gallium zinc oxide (amorphous, 5 Ga per 1 Zn), Ga atom (bonded to 4 O; 3.88 Å from the defect) at an O vacancy (charge +2; the missing O was bonded to 3 Ga; nearest metals Ga at 2.0 Å, Ga at 2.1 Å, Ga at 2.7 Å, Ga at 2.7 Å and Zn at 3.2 Å) by r2SCAN (remark: such values missed their lab check; a learned potential made the glass) → ⁷¹Ga NMR quadrupolar coupling parameter C_Q 17.4 MHz, quadrupolar asymmetry parameter ηQ 0.58